* gadolinium iodide, 2D sheet: HISS calculated band gap 3.01 eV
* VCo5Ga6 (Immm), biaxial ε_∥ = +1%, (010) plane: DFT (PBEsol) calculated band gap 0.00 eV
* NaLaTi2O6 (P4/mmm), at 7.5 GPa: DFT-LDA calculated band gap 1.90 eV
* BaLi2GeS4 (I-4): HSE06 hybrid DFT calculated band gap 3.41 eV [lab value: BaLi2GeS4 (tetragonal, I-42m): band gap = 3.66 eV]